* wurtzite GaN, Asᵢ defect, charge state +3: DFT-PBEsol (remark: rough, as an atom is too loosely held to be harmonic) stretching force constant between As and Ga (the 4th nearest Ga) 6.4 eV/Å²